Computed values

HSE06+D3(BJ) predicts that monoclinic Pd$_{3}$Te$_{3}$Se (Cm, monoclinic) has a density of electronic states g(E) within roughly 0.4 eV on either side of the Fermi level of 0.340 states/eV per atom.

PBEsol+SOC gives the (001) surface plane of monoclinic NbVO$_{4}$ (C2/m, monoclinic) (6.2 Å thick film) a magnetic moment of 0.33 μB/atom.

GGA-PBEsol predicts that Ga2Al5N7 (R3m) has a calculated max. energy gap near E$_{F}$ of 2.857 eV and a calculated energy of the lowest unoccupied state relative to the highest occupied state of 2.857 eV.

GGA-PBEsol gives the V$_{Ag}^{0}$ defect (site 2 of 5) in hexagonal Ag$_{15}$Pt (P$\bar{6}$m2, hexagonal) (simulation box of 32 atoms) a density of electronic states g(E) within roughly 0.4 eV on either side of the Fermi level of 0.310 states/eV per atom.

HISS predicts that a neutral Al-on-Mn antisite in MnAu2Al (P63/mmc) (32-atom cell) has a density of electronic states g(E) within roughly 0.4 eV on either side of the Fermi level of 0.183 states/eV per atom, a DOS spin polarization near E$_{F}$ of 10.89 %, a net spin magnetic moment per cell of 32.52 μ_B and a max. atomic spin moment m$_{s}$ of 4.647 μ_B.

HISS gives monoclinic SnHgAg$_{2}$S$_{3}$Te (Cm, monoclinic) (remark: doubtful) a m$_{h}$* (harmonic average over directions) of 0.349 m₀.

r²SCAN gives Ga substituting for Au in RhNiAuIn (F-43m) (1 in 8) a cell length a of 6.244 Å, an average of the 8 shortest interatomic distances from the doping site of 2.560 Å and a change in average atomic volume of -0.715 %.

r²SCAN gives the Sr$_{Ru}$ defect in rutile RuO$_{2}$ (1 in every 8 substituted) a cell length a of 4.616 Å, a c of 3.122 Å, an average of the 6 shortest interatomic distances from the doping site of 2.298 Å and a change in average atomic volume of 6.638 %.